Compound & System & Method & Remark & net Ru GPC at 100 °C [atoms/nm²] \\
\hline
thermal ALD of Ru on Ru(10-15) using (ethylbenzene)(1,3-cyclohexadiene)Ru(0) followed by H$_2$O & doses: 10 Pa for 2 s then 100 Pa for 10 s, with 5 s purges, PhEt: ethylbenzene, chd: 1,3-cyclohexadiene & a mean-field microkinetic model on optB88-vdW//rev-vdW-DF2 (worse than guessing on published processes) & this model missed its lab check; every site acts as a step edge in the model; the precursor already loosens a ligand as it lands; the model has no sink for the precursor's carbon, so any that stays limits growth; no growth of Ru, with solid RuO2 favoured; that may be false, as this functional puts deposition too far uphill & 0.10 \\